Calculated properties

With HSE06, of the electrons alone, at long wavelengths, we obtain for perovskite LuGaO3 (#62) a double refraction of 0.028 and an optical refractive index of 2.002. Calculations on clinopyroxene CaZnGe2O6 with r2SCAN yield a r2SCAN phonon thermal conductivity in the a direction at 300 K from Boltzmann transport theory of 3.82 W/(m K), a BTE-calculated b-direction phonon thermal conductivity κ_ph at 300 K in r2SCAN of 3.14 W/(m K), a c-axis κ_lat at 300 K from first-principles Boltzmann transport (r²SCAN) of 5.21 W/(m K), a thermal-conductivity-weighted median phonon mean free path at 300 K from r2SCAN BTE calculations of 23.1 nm, a κ_L (avg., isotopically pure, 300 K, r2SCAN-BTE) of 4.19 W/(m K) and a τ_4ph⁻¹/τ_tot⁻¹ for heat-carrying modes (r2SCAN-BTE, T = 300 K) of 7.5 %. Calculations on PrNdTe (I4/mmm) with r2SCAN yield a bandwidth of hyperbolic dispersion of 0.00 eV, a C* (CIE L*C*h) of 12, a lightness L* of 78, a redness (a*) of -1, a b* of 12 and a smallest principal plasma frequency ħω_p of 2.37 eV. With AMSET without the carriers' screening of phonons (r²SCAN's bands fitted to HSE06's, with spin-orbit coupling), we obtain for PbSnO3 (#148) an electron mobility at 900 K (AMSET) of 2 cm²/Vs, an n-type PF_max at 900 K calculated with AMSET of 7.0 μW/(cm K²), a Seebeck coefficient calculated with AMSET at 900 K and an electron concentration of 10¹⁹ cm⁻³ of -570 μV K⁻¹, a peak dimensionless figure of merit for electron carriers at 900 K with an assumed phonon thermal conductivity κ_ph of 0.53, a μ_e (AMSET, 900 K, second-best axis) of 2 cm²/Vs and an electron POP scattering rate at 900 K (undoped crystal) of 668.4 per ps.